Relaxed structures from a DFT study of N on O's site next to interstitial H in Y2O3 (Ia-3)

They can include metastable forms, forms that only their symmetry keeps from distorting, and reference structures, such as a clean host or a free molecule. Many lattices were held, and may come from another functional. Learned potentials proposed many of the starting structures, and made any amorphous part.

A supercell with the defect (1 H, 1 N, 95 O and 64 Y atoms, charge +1, net moment 1 μB), relaxed in HSE06:
161
Lattice="0 -10.6089 -10.6089 -10.6089 10.6089 0 10.6089 0 -10.6089" pbc="T T T"
O 6.808 -6.683 -20.173
O 9.58 -9.096 -19.842
O 1.38 -1.044 -19.729
Y 7.603 -5.304 -18.555
Y -2.299 0.002 -18.563
Y 5.302 -2.653 -18.218
Y -0.018 2.652 -18.199
O 9.225 -6.343 -17.394
O 3.923 -4.26 -17.399
O 1.377 1.048 -17.404
O 6.345 -6.789 -17.292
O 1.044 -3.815 -17.296
O -1.044 -1.482 -17.297
O 6.79 -3.925 -16.953
O 3.816 -1.382 -16.957
O -1.489 1.391 -16.96
Y 7.947 -7.605 -15.905
Y 5.298 -5.304 -15.909
Y 2.649 -3.001 -15.917
Y -2.651 -2.296 -15.916
Y -5.303 0.002 -15.911
Y -0.005 -0.003 -15.917
Y 2.659 2.281 -15.897
Y -0.018 5.306 -15.891
O 3.803 -6.685 -14.863
O -1.491 -3.921 -14.879
O 9.114 -3.925 -14.863
O 1.484 -1.38 -14.876
O -3.82 1.384 -14.867
O 4.252 -3.819 -14.515
O -4.261 -1.487 -14.533
O 6.348 -1.5 -14.531
O 1.039 1.486 -14.527
O -1.053 3.816 -14.525
O 3.922 -9.563 -14.426
O 6.676 -6.348 -14.417
O 1.374 -4.262 -14.428
O -1.381 -1.044 -14.422
O 3.926 1.038 -14.422
Y 5.297 -7.956 -13.603
Y -0.001 -2.655 -13.614
Y -2.327 -5.296 -13.302
Y 2.983 -5.308 -13.27
Y -3.004 0.002 -13.262
Y 2.285 0.021 -13.286
Y 7.614 -0.003 -13.269
Y -2.31 5.302 -13.253
Y -0.005 -7.978 -12.941
Y 5.322 -2.658 -12.922
Y -5.31 -2.648 -12.911
Y -0.005 2.656 -12.905
O 1.349 -6.347 -12.088
O -3.926 -4.256 -12.105
O 6.669 -4.261 -12.096
O -6.687 -1.041 -12.098
O 3.934 -1.019 -12.107
O -1.38 1.036 -12.091
O 1.38 4.259 -12.1
O 4.237 -6.785 -11.979
O -1.061 -3.828 -11.996
O 1.053 -1.47 -12.007
O -4.263 1.495 -11.988
O 6.356 1.49 -11.995
O 4.264 3.813 -11.993
O -1.053 6.795 -11.989
O 1.488 -9.218 -11.656
O -1.537 -6.708 -11.695
O 6.795 -1.38 -11.659
O 3.775 -3.912 -11.616
O -3.815 -1.376 -11.649
O 1.486 1.376 -11.646
O -1.492 3.922 -11.649
Y -0.149 -5.388 -10.665
Y 2.726 -2.164 -10.684
Y 2.646 -7.602 -10.604
Y -2.664 -2.99 -10.613
Y -7.957 -2.306 -10.608
Y -10.604 0 -10.61
Y -5.311 0.003 -10.61
Y -0.011 -0.002 -10.613
Y 5.339 0.025 -10.602
Y -2.652 2.301 -10.609
Y 7.947 2.29 -10.611
Y 2.653 3.002 -10.61
Y -5.291 5.297 -10.597
Y 0 5.306 -10.607
Y -2.65 7.613 -10.604
H 2.335 -4.533 -10.3
N 1.647 -4.093 -9.66
O -1.48 -1.391 -9.556
O -6.802 1.386 -9.564
O 3.818 1.379 -9.567
O -3.815 3.922 -9.565
O 1.488 6.686 -9.565
O -1.493 9.238 -9.566
O 1.045 -6.702 -9.206
O -4.248 -3.814 -9.229
O -6.349 -1.489 -9.228
O 4.29 -1.462 -9.239
O -1.04 1.477 -9.231
O 1.045 3.814 -9.23
O -4.263 6.792 -9.228
O -1.354 -4.264 -9.119
O 1.4 -1.129 -9.13
O -3.921 1.039 -9.119
O 6.694 1.053 -9.119
O -6.68 4.251 -9.101
O 3.929 4.261 -9.121
O -1.382 6.354 -9.119
Y -0.02 -2.653 -8.276
Y -5.293 2.64 -8.3
Y 5.303 2.661 -8.303
Y 0.001 7.958 -8.305
Y -7.611 -0.003 -7.957
Y -2.308 -0.002 -7.959
Y 3.011 -0.001 -7.951
Y -2.997 5.304 -7.954
Y 2.305 5.305 -7.96
Y 2.383 -5.4 -7.79
Y 0.003 2.65 -7.615
Y -5.293 7.96 -7.608
O -3.919 -1.049 -6.791
O 1.382 1.031 -6.809
O -1.38 4.251 -6.802
O -6.659 6.348 -6.758
O -3.921 9.57 -6.799
O 1.069 -3.846 -6.707
O -1.033 -1.515 -6.696
O -6.348 1.486 -6.683
O 4.26 1.487 -6.69
O -4.259 3.816 -6.684
O 3.818 -1.383 -6.355
O -1.488 1.367 -6.354
O 1.49 3.919 -6.353
O -3.806 6.691 -6.35
O -9.137 3.891 -6.291
Y -2.657 -2.31 -5.302
Y -5.302 -0.005 -5.309
Y 0.005 -0.004 -5.308
Y 2.654 2.303 -5.311
Y -2.65 2.988 -5.315
Y -5.281 5.31 -5.285
Y -0.001 5.302 -5.316
Y -7.95 7.617 -5.29
O 1.491 -1.381 -4.26
O -3.814 1.373 -4.263
O -6.789 3.922 -4.269
O 1.043 1.483 -3.935
O -1.047 3.814 -3.937
O -6.35 6.797 -3.916
O -1.38 -1.046 -3.826
O -3.922 4.25 -3.819
O -9.231 6.354 -3.817
Y -0.002 -2.65 -2.994
Y -5.303 2.65 -3.004
Y 2.307 0 -2.651
Y -7.608 5.303 -2.652
O -1.377 1.039 -1.495
O -9.565 9.123 -1.381
O -6.794 6.683 -1.042
Y -5.302 5.304 -0.005
